DFT results

amorphous multicomponent oxide with In, Ga and Zn cations in a mole ratio of 2:3:1, In atom (bonded to 6 O; 3.97 Å from the defect) at interstitial H (charge +1; as a hydroxyl; nearest metals Ga at 2.4 Å, Zn at 2.8 Å, In at 2.8 Å, In at 3.4 Å and In at 3.5 Å); r²SCAN (remark: not checked against measurements; a learned potential made the glass; without the cell's charged background, about 0.2 eV higher per unit of positive charge; with the core hole its sign may differ); initial-state contribution to the In 1s binding energy shift from the average over In atoms in the defect-free film 0.08 eV; In 1s binding energy shift without final-state effects, relative to the same atom in the absence of the defect 0.17 eV
pair of neutral La and Tl atoms in vacuum, lowest-energy electronic solution found, vs. two non-interacting atoms; scalar-relativistic PBE0 (remark: not checked against measurements); pair interaction energy at an interatomic distance of 0.9 Å 586.5 eV; pair interaction energy at an interatomic distance of 1 Å 370.2 eV; pair interaction energy at an interatomic distance of 1.1 Å 237.4 eV
monoclinic HfO₂, B at an interstitial site, charge +2, spin 1/2, about C1 symmetry, nucleus: B with 3 O at 1.44 to 1.48 Å and 3 Hf at 2.60 to 2.71 Å, part of the defect and with the most spin; PBEsol on HSE06 geometries (remark: this charge is never the stable one; the sign means little, as η is near 1); ¹¹B quadrupolar coupling constant CQ -0.36 MHz
clean Ru(0001), reaction [C6H17N2Si]* + RuCp2 → C5H5* + [C6H17N2Si]Ru(C5H5)* (RuCp2 = bis(cyclopentadienyl)ruthenium) at a full inhibitor layer of bis(dimethylamino)dimethylsilane (bound by SiMe2(NMe2)2 → SiC6H17N2* + ½ H2; 1.9 per nm²), supercell area of 1.57 nm²; r²SCAN+rVV10 (remark: not checked against measurements; an unconfirmed saddle); ETS relative to the separated reactants 1.72 eV; reaction barrier from the adsorbed state 2.50 eV